compound; symmetry; case; method; remark; result
Ni3C; R-3c; +2% biaxial strain in the (10-10) plane, other dimensions held; DFT (r2SCAN); -; "average nearest-neighbour interatomic distance 1.880 Å; shortest Ni–neighbor distance in the first coordination shell 1.877 Å; largest Ni–ligand distance in the first coordination shell 1.889 Å"
ScInN2; R-3m; +1.5% biaxial strain in the (0001) plane, other dimensions held; DFT-PBEsol; -; "average nearest-neighbour interatomic distance 2.289 Å; shortest Sc–neighbor distance in the first coordination shell 2.256 Å; largest Sc–ligand distance in the first coordination shell 2.289 Å"
Na3TeF; Pm-3m; -2.4% biaxial strain in the (001) plane, other dimensions held; hybrid DFT (HSE06); -; "average nearest-neighbour interatomic distance 2.488 Å; shortest Te–neighbor distance in the first coordination shell 3.234 Å; largest Te–ligand distance in the first coordination shell 3.274 Å"
CaSn2Se3; Immm; +1.5% [001]/[010] shear strain; DFT (r2SCAN); doubtful: the cell may not be fully relaxed; "average nearest-neighbour interatomic distance 2.984 Å; shortest Se–neighbor distance in the first coordination shell 2.977 Å; largest Se–ligand distance in the first coordination shell 3.052 Å"
NaCl-type barium monoxide; -; +2.4% biaxial strain in (001), no Poisson relaxation; DFT (r2SCAN); -; "average nearest-neighbour interatomic distance 2.772 Å; shortest O–neighbor distance in the first coordination shell 2.772 Å; largest O–ligand distance in the first coordination shell 2.839 Å"
TiIrSb; F-43m; constrained to the TiIrBi lattice; DFT (r2SCAN); -; "average nearest-neighbour interatomic distance 2.716 Å; average distance from the Sb site to its 4 nearest neighbors 2.716 Å"
Ag2Au; Cmcm; on the lattice of Ag2In; DFT (r2SCAN); -; "average nearest-neighbour interatomic distance 2.966 Å; average distance from the Au site to its 12 nearest neighbors 2.988 Å"
In2BNP2; Cm; constrained to the Ga2BNP2 lattice; DFT-PBEsol; -; "average nearest-neighbour interatomic distance 1.822 Å; mean first-shell distance at the In site 2.069 Å"
L10 NiFe; P4/mmm; +1.5% biaxial strain in (110), no Poisson relaxation; DFT (r2SCAN); -; "average nearest-neighbour interatomic distance 2.524 Å; shortest Ni–neighbor distance in the first coordination shell 2.524 Å; largest Ni–ligand distance in the first coordination shell 2.543 Å"
ordered Ge0.5Si0.5O2; I-4; constrained to the SnSiO4 lattice; hybrid DFT (HSE06); -; "average nearest-neighbour interatomic distance 1.642 Å; average distance from the Ge site to its 4 nearest neighbors 1.735 Å"
AgInSn2; P4/mmm; +2.25% [100]/[001] shear strain; DFT (r2SCAN); -; "average nearest-neighbour interatomic distance 3.099 Å; shortest Ag–neighbor distance in the first coordination shell 3.031 Å; largest Ag–ligand distance in the first coordination shell 3.304 Å"
Mo2Ru3Ni; P-6m2; +6.75% [11-20]/[1-100] shear strain; DFT-PBEsol; -; "average nearest-neighbour interatomic distance 2.597 Å; shortest Ru–neighbor distance in the first coordination shell 2.551 Å; largest Ru–ligand distance in the first coordination shell 2.801 Å"